Simulation summary

FeCoNi, film, in (001) orientation,, thickness: approx. 11 Å, indexing: ordered cell, substitution: Mn for outermost Fe by HISS => total magnetic moment per atom 2.06 Bohr magnetons per atom
ZrTiC$_2$(11-20) slab (space group R-3m), d$_{slab}$ = 4.8 Å by HSE (remark: doubtful) => D(E) averaged from about 0.2 eV below to about 0.2 eV above E$_F$ 0.351 states/eV per atom
Ag5Bi2O6 (space group P-31m), Mn substituting for Ag (3-fold site), 1 in 15 by r²SCAN => D(E) averaged from about 0.4 eV below to about 0.4 eV above E$_F$ 0.063 states/eV per atom, degree of spin polarisation around E$_F$ -0.60 %, total magnetization of the cell 3 μB
Sc$_2$InN$_3$ (space group P4/mmm), neutral missing In atom, 48-site supercell by DD-r2SCANH => calculated ε(lowest unoccupied) − ε(highest occupied) 0.000 eV, maximum spin magnetic moment on a single atom 0.214 μB